Simulation summary

| formula | symmetry | case | method | remark | result |
|---|---|---|---|---|---|
| bare amorphous Al2O3 | - | ligand transfer O* + NbCl5 → O-NbCl4* + Cl*, which hands Cl to a top Al atom (originally bonded to 3 O), 1.11 nm² cell | ωB97M-V//r2SCAN+rVV10 | not checked against measurements; one patch of a glass that a learned potential made | energy of the product relative to the separated reactants -2.44 eV |
| GaAs | - | Si–N defect pair (Si_Ga–N_As), charge 0, spin 1/2, about Cs symmetry, nucleus: Ga with 4 As at 2.44 to 2.51 Å, 4.3 Å from the atom with the most spin, mean of 2 alike | PBEsol on HSE06 geometries | this charge is never the stable one; probably depends on the cell's size | spin-up minus spin-down electron count in the atom's Voronoi cell 0.025 electrons |
| Cu | Fm-3m, no. 225 | ordered alloy with niobium at a site fraction x = 1/16 on the copper sublattice, Cu15Nb (neutral, Im-3m), loaded in tension along [110] with the transverse and shear stresses relaxed | DFT-PBEsol | not checked against measurements; earlier instabilities weren't tested | ideal strength in tension (first peak of the true stress vs. strain curve) 4.42 GPa; engineering tensile strain at peak stress 6.8 %; relative change in theoretical tensile strength σth vs. the pure host -22.1 % |
| hydroxylated α-cristobalite SiO2(101) (single silanols, 4.9 OH/nm²) | - | Br atom (in a molecule with no bond to the surface; bonded to 3 F) of intact adsorbed BrF3, 0.61 nm⁻² coverage | r2SCAN on r2SCAN+rVV10 geometries | - | initial-state Bader charge of Br (no core hole) 1.54 e |
| Os | P6_3/mmc, no. 194 | F_i diffusion, along the [001] axis of most rapid transport, exposed to HF and H2 at 1 bar each, treated as a dilute solid solution with no compound precipitation | r2SCAN+rVV10 + harmonic transition-state theory on rescaled r2SCAN geometries and vibrations | not checked against measurements; reaching this path from the most stable site may cost more | log10 P (permeability in atoms/m/s, T = 100 °C) -101.3; log10 P (permeability in atoms/m/s, T = 400 °C) -48.2; log10 P (permeability in atoms/m/s, T = 800 °C) -23.5 |
| interstitial H in amorphous In-Mg oxide (In:Mg = 5:1) | - | - | HISS | a learned potential made the glass; not checked against measurements | (+1/-1) transition level standard deviation over samples (most stable site per charge, only hydride configurations in the -1 state) 0.09 eV |
| ferroelectric orthorhombic HfO2 | - | vacancy–La defect pair (V_O–La_Hf), minimum-energy configuration at every charge state | DD-r2SCAN | not checked against measurements | lowest principal value of the defect elastic dipole, q = -1, Fermi energy at the valence-band maximum (expansion positive) 10.3 eV; P2 (principal elastic dipole components ordered P1 ≤ P2 ≤ P3, positive = expansive), q = -1, EF = E_VBM 16.0 eV; elastic dipole tensor, max. principal value (q = -1, EF at VBM, > 0 for expansion) 18.3 eV |
| formation of HCO* and OH* from HCOOH* on molybdenum (110) precovered with N(CH3)2 at an areal density of 2.7 × 10¹⁴ cm⁻² | - | supercell area of 1.12 nm² | rev-vdW-DF2 | this method missed its lab check on clean surfaces' barriers; any barrier to entering the layer is left out | transition-state energy relative to the gas-phase reactant -1.40 eV |
| AlN | - | Al-site Pt, charge -2, spin 1/2, about C1 symmetry, nucleus: N with 3 Al at 1.80 to 1.84 Å and 1 Pt at 2.06 Å, 2.06 Å from the atom with the most spin | DFT-HSE06 | - | PAW-sphere p spin population of the atom 0.037 electrons |
| interstitial H near the interface of SiO2 on the polar faces of 4H-SiC (model 3) | - | 4.7 Å into the 4H-SiC from interface 2, the C face, (000-1), of 4H-SiC against SiO2, bonded to 1 C at charge +1, bonded to 3 Si at charge -1 | HISS | one site in one model; shallow levels aren't counted | trap charge state in equilibrium with EF at Ev of 4H-SiC 1 e; q(EF = EC), 4H-SiC -1 e |
| subsurface interstitial N under the Al-terminated γ-TiAl(110) surface | - | indices of the four-atom cell, 1.5 N atoms/nm², most stable site up to 2.15 Å deep | rev-vdW-DF2 | - | height h of N above the top atoms of the bare surface -2.68 angstrom; shortest N–Ti distance 2.05 angstrom; shortest N–Al distance 2.06 angstrom; Bader effective charge of N -2.14 e |
| amorphous In-Ga-Zn oxide (In:Ga:Zn = 2:3:1) | - | O atom (bonded to 1 In, 1 Ga and 1 Zn; 3.57 Å from the defect) at interstitial H (charge +1; as a hydroxyl; nearest metals Ga at 2.5 Å, In at 2.6 Å, In at 2.6 Å, In at 2.8 Å and Zn at 3.2 Å) | DFT-r2SCAN | not checked against measurements; a learned potential made the glass; includes a lasting rearrangement of the glass; without the cell's charged background, about 0.2 eV higher per unit of positive charge; with the core hole its sign may differ | O 1s binding energy shift in the initial-state approximation, relative to the O mean in the pristine film -0.19 eV; initial-state oxygen 1s core-electron binding energy minus that of the same atom without the defect 0.10 eV |
| reaction SiH3Cl* → SiH2Cl* + H* on Co/Si-terminated CoSi(100) precovered with 1.9 (EtCp) per nm² | - | supercell area of 1.56 nm² | rev-vdW-DF2 | this method missed its lab check on clean surfaces' barriers | reverse reaction barrier with respect to separately adsorbed products 0.48 eV; transition-state energy relative to the gas-phase reactant -1.17 eV |
| BPSG with an atomic ratio B:P:Si = 3:2:14 (modeled as Si28B6P4O75) | - | reaction Si-O + CH3OH → Si-OCH3 + H-O of one molecule with one Si-O bond, attack at the Si of one SiO4 unit, 1.62 Å bond taken as typical, leaving O shared by 2 Si with a bridging angle of 143° | rev-vdW-DF2 on r2SCAN+rVV10 geometries | barely checked against measurements; the glass is a bond-switching model; probably about 0.2 eV too low, to judge by coupled cluster on molecules | saddle-point energy (isolated molecule + pristine glass taken as zero) 1.68 eV; transition-state energy above the molecule's lowest state beside the bond 1.45 eV |
| reaction AlH3(N(CH3)3)* → AlH3* + N(CH3)3* on Al/Co-terminated CoAl(110) precovered with 6.6 Cl per nm² | - | supercell area of 0.91 nm² | harmonic transition-state theory on optB88-vdW//rev-vdW-DF2 | the same calculation in rev-vdW-DF2 missed its lab check on clean surfaces' barriers; the layer rearranges into a higher form than its reference, and a lower one may exist; no saddle was found on the path; may be too fast, as any rise to the separated fragments isn't counted | log10(kf/s⁻¹) at 200 °C 5.8; log10(kf/s⁻¹) at 300 °C 7.6; log10(kf/s⁻¹) at 400 °C 8.9 |
| amorphous ternary oxide containing gallium and zinc in a mole ratio of 1 to 5 | - | Ga atom (bonded to 4 O at 1.83 to 1.87 Å), non-defective cell, melt-quench realization 5 | r2SCAN with semicore states | such values missed their lab check; a learned potential made the glass | gallium-71 quadrupolar coupling C_Q -10.6 MHz |
| free-standing slab model of the anatase (I41/amd) TiO2 (110) surface containing 12 cation layers | - | H2O uptake: 3 per 25 Å² per face | r2SCAN+rVV10 | not checked against measurements; some molecules are loosely bound and turn easily; sensitive to the arrangement of H | average bond length d_avg in cation layer 7 counted from the side where the vacuum level is higher 1.945 angstrom; average bond length d_avg in cation layer 8 counted from the side where the vacuum level is higher 1.944 angstrom; average bond length d_avg in cation layer 9 counted from the side where the vacuum level is higher 1.946 angstrom; average bond length d_avg in cation layer 10 counted from the side where the vacuum level is higher 1.943 angstrom; average bond length d_avg in cation layer 11 counted from the side where the vacuum level is higher 1.952 angstrom; average bond length d_avg in cation layer 12 counted from the side where the vacuum level is higher 1.931 angstrom |
| amorphous ternary oxide containing indium and zinc in a mole ratio of 5 to 1 | - | O atom (neighbours Zn at 2.09 Å (which has 4 O), In at 2.11 Å (5 O), In at 2.16 Å (5 O), In at 2.21 Å (6 O)), melt-quench model no. 6, without defects, 1 eV smearing, energy calibration from the experimental ZnO peak position | r2SCAN with half a core hole | not checked against measurements; a learned potential made the glass | cross section at the 1st of 2 maxima in the O K-edge NEXAFS spectrum 0.99 Mb; cross section at the 2nd of 2 maxima in the O K-edge NEXAFS 1.19 Mb |
| H2O* → OH* + H* on Ru(10-15) precovered with 5.9 C2H5/nm² | - | supercell area of 1.35 nm² | harmonic transition-state theory on rev-vdW-DF2 | this method missed its lab check on clean surfaces' barriers; the layer has a lower arrangement that the search missed; the search may have missed a lower arrangement of the layer; any barrier to entering the layer is left out | log10 γ (reaction probability per gas-phase collision with the surface, no blocking by the layer, 300 °C) -4.2 |
| the gas-phase oxidative addition Pt(PF3)3 + CH3CH2I → Pt(C2H5)I(PF3)3 | - | - | ωB97M-V//ωB97X-D3(BJ) | this method missed its lab check on transition metals' reaction enthalpies; the path may end in a higher isomer of the product | enthalpy change from reactants to products at 298 K -46.3 kJ/mol; ΔGr at 1 bar and 100 °C 25.0 kJ/mol; ΔGr at 1 bar and 200 °C 44.7 kJ/mol; ΔGr at 1 bar and 300 °C 64.3 kJ/mol; ΔGr at 1 bar and 400 °C 83.7 kJ/mol |
| amorphous ternary oxide containing gallium and zinc in a mole ratio of 1 to 1 | - | Ga atom (bonded to 4 O at 1.80 to 1.91 Å), non-defective cell, melt-quench realization 3 | r2SCAN with semicore states | such values missed their lab check; a learned potential made the glass; the sign means little, as η is near 1 | gallium-71 quadrupolar coupling C_Q 16.1 MHz |
| amorphous InGaZnO4 surface with 6.9 OH groups per nm² | - | band of the O-H stretch of hydrogen-bonded OH bonded to two Zn (one mode per cell) at the reacting site after the step O-SiH2(NEt2)* + H2O → O-SiH2(OH)* + HNEt2 (earlier: SiH2(NEt2)2 binds at O-H and loses NEt2 as HNEt2), 1.2 nm² surface cell | DFT-PBEsol | not checked against measurements; one small patch, and a learned potential made the glass; the product may have lower forms | infrared intensity I⊥ (per cell, field perpendicular to the surface plane) 58 km/mol |
| V_O–N complex near the m-HfO2(001)/a-SiO2 interface | - | 0.5 Å inside the m-HfO2 layer, measured from interface 2 | DFT-HSE06 | one site in one model; this method missed its lab check | isotropic hyperfine coupling constant A_iso of the 14N nucleus with the most spin density, charge state +2 23.2 MHz |
| 4H-SiC | P6_3mc, no. 186 | C–C defect pair (C_i–C_i), minimum-energy configuration at every charge state | DFT-r2SCAN | not checked against measurements | relaxation volume for q = +2, EF at the VBM 19.8 Å³; relaxation volume for q = +2, EF at the CBM 20.5 Å³; slope of defect formation energy vs. (001) biaxial tensile strain, charge state +2, Fermi level at VBM -773 meV/%; lowest slope of formation energy vs. tensile strain among defect orientations, uniaxial stress along [100], charge +2, Fermi level at the valence band maximum -414 meV/%; upper limit over orientations of the formation energy vs. tensile strain slope, uniaxial stress along [100], charge +2, Fermi energy at the valence band edge -98 meV/% |